Computed values

Within SevenNet-0 (machine-learned potential), cubic uranium trialuminide [Pm3̄m, no. 221] (+1.5% uniaxial strain parallel to [001]) (remark: not the ground state; without LO-TO splitting) is found to have a highest phonon wavenumber at q = 0 (without LO–TO splitting) of 238 cm⁻¹.
rhombohedral YbNaO₂ [R3̄m, no. 166] was studied in HSE06+BSE, where its refractive index at 589 nm including excitonic effects equals 1.973.
Within r2SCAN, orthorhombic ZnNi₂Sc₂ [Immm, no. 71] is found to have a N(E) within ~0.2 eV of E_F of 0.600 states/eV per atom.
monoclinic Ga₃InN₃Sb [Cm, no. 8] was studied in PBEsol, where its E_f equals -0.09 eV per atom.
Within SevenNet-l3i5 (machine-learned potential), orthorhombic NiCo₃ [Pmmn, no. 59] is found to have a minimum optical phonon frequency ω_min at the Γ point (imaginary modes negative) of 92.51 cm⁻¹.
Mg2Mn2S3Te [R3m] was studied in HSE06, where its calculated band-gap energy equals 1.79 eV.
Within PBEsol, hexagonal In₄AuPdLa₁₂ [P6̄2m, no. 189] (-2.25% (0001) biaxial strain) is found to have a volume per atom of 29.8 Å3/atom.
trigonal Cu₃CoC₆N₆ [P3̄1m, no. 162] (at the lattice parameters of CoAg₃C₆N₆) was studied in revTPSS, where its calculated band-gap energy equals 2.00 eV.
tetragonal Zr₂N₂O [I4/mmm, no. 139] (under biaxial strain of +3% in the (100) plane, other dimensions fixed) was studied in HSE06, where its calculated min. direct gap equals 2.986 eV.
monoclinic C₂H₆Cd [P2₁/c, no. 14] was studied in HSE06+D3, where its shortest Cd–X distance (X in the first shell) equals 2.131 Å and its longest Cd bond length in the first coordination shell equals 2.135 Å.
trigonal La₂UO₆ [P3̄m1, no. 164] was studied in HSE06, where its calculated min. direct gap equals 3.574 eV.
orthorhombic Ca₂OS [Pmmn, no. 59] was studied in CHGNet 0.3.0 (machine-learned potential), where its minimum optical phonon frequency ω_min at the Γ point (imaginary modes negative) equals 65.21 cm⁻¹.